DFT results

Within HSE06 hybrid DFT, Mg substituting for Hf next to S substituting for O in m-hafnium oxide (remark: shallow levels aren't counted) is found to have a lowest stable net charge of -2 e.
As substituting for Si next to Cl substituting for C in 4H-silicon carbide was studied in HSE06 hybrid DFT (remark: shallow levels aren't counted), where its lowest stable net charge equals -1 e.